| crystal | symmetry | functional | calculated band gap [eV] |
|---|---|---|---|
| radium strontium tin oxide Ra3SrSn2O6 | P-3m1, #164 | DFT-HSE06 | 2.63 |